Simulation summary

Task: estimate the r2SCAN meta-GGA result for monoclinic LaCuF5 (C2/c, monoclinic).
Answer: splitting between the top valence band and the next same-spin band 0.65 eV

Task: estimate the r2SCAN meta-GGA result for monoclinic AgSbAsO6 (C2/c, monoclinic).
Answer: splitting between the top valence band and the next same-spin band 0.39 eV

Q: What does r2SCAN meta-GGA give for tetragonal TlBa2PuF8 (I-4m2, tetragonal)?
A: The splitting between the top valence band and the next same-spin band is 0.25 eV and the E_VBM − E_VBM(opposite spin) is 0.03 eV.

Task: estimate the r2SCAN meta-GGA result for orthorhombic Sr2GaTiS5 (Cmc2_1, orthorhombic).
Answer: splitting between the top valence band and the next same-spin band 1.70 eV

Task: estimate the r2SCAN+U result for triclinic Bi2V3(PO4)6 (P1, triclinic).
Answer: splitting between the top valence band and the next same-spin band 0.54 eV and E_VBM − E_VBM(opposite spin) 1.26 eV

Task: estimate the r2SCAN+U+rVV10 result for monoclinic TlMnICl2 (P2_1/m, monoclinic).
Answer: splitting between the top valence band and the next same-spin band 0.00 eV

Q: What does r2SCAN meta-GGA give for monoclinic Pm5Re2O12 (C2/m, monoclinic)?
A: The splitting between the top valence band and the next same-spin band is 0.13 eV.

Q: What does r2SCAN+U give for monoclinic Na2NiF5 (C2/c, monoclinic)?
A: The splitting between the top valence band and the next same-spin band is 0.43 eV.

Q: What does r2SCAN meta-GGA give for rhombohedral ZnMnSe2 (R3m, rhombohedral)?
A: The splitting between the top valence band and the next same-spin band is 0.19 eV.

Task: estimate the r2SCAN+U result for MnSnTeO6 (P-31c).
Answer: splitting between the top valence band and the next same-spin band 0.00 eV

Task: estimate the r2SCAN+rVV10 result for rhombohedral Tl3La3NpS8 (R-3m, rhombohedral).
Answer: splitting between the top valence band and the next same-spin band 0.00 eV

Task: estimate the r2SCAN meta-GGA result for monoclinic EuHfF7 (P2_1, monoclinic).
Answer: splitting between the top valence band and the next same-spin band 0.00 eV and E_VBM − E_VBM(opposite spin) 1.14 eV

Task: estimate the r2SCAN+U result for orthorhombic Ba3SrCo4O12 (Pmm2, orthorhombic).
Answer: splitting between the top valence band and the next same-spin band 0.05 eV

Task: estimate the r2SCAN+rVV10 result for tetragonal TlInNpCl6 (P4_2nm, tetragonal).
Answer: splitting between the top valence band and the next same-spin band 0.25 eV

Q: What does r2SCAN+rVV10 give for monoclinic Rb2ReCl4F2 (C2/m, monoclinic)?
A: The splitting between the top valence band and the next same-spin band is 0.01 eV.

Q: What does r2SCAN+rVV10 give for monoclinic C6H14CuN2O5 (C2/c, monoclinic)?
A: The splitting between the top valence band and the next same-spin band is 0.19 eV.

Task: estimate the r2SCAN meta-GGA result for monoclinic SrCu2F6 (C2/m, monoclinic).
Answer: splitting between the top valence band and the next same-spin band 0.00 eV

Q: What does r2SCAN meta-GGA give for monoclinic Np(PO4)F (C2/m, monoclinic)?
A: The splitting between the top valence band and the next same-spin band is 0.06 eV.

Task: estimate the r2SCAN+U result for rhombohedral PbFe2O(BO3)2 (R32, rhombohedral).
Answer: splitting between the top valence band and the next same-spin band 0.04 eV

Q: What does r2SCAN+U give for monoclinic AcCoPaO5 (C2/c, monoclinic)?
A: The splitting between the top valence band and the next same-spin band is 0.00 eV.

Q: What does r2SCAN meta-GGA give for triclinic KCoNpN3 (P-1, triclinic)?
A: The splitting between the top valence band and the next same-spin band is 0.32 eV.

Task: estimate the r2SCAN meta-GGA result for monoclinic Ba3Y2Cu2PtO10 (C2/m, monoclinic).
Answer: splitting between the top valence band and the next same-spin band 0.11 eV

Task: estimate the r2SCAN+U result for triclinic Li3V5O10 (P-1, triclinic).
Answer: splitting between the top valence band and the next same-spin band 0.00 eV

Task: estimate the r2SCAN meta-GGA result for orthorhombic Cs3Cu2O4 (Cmcm, orthorhombic).
Answer: splitting between the top valence band and the next same-spin band 0.66 eV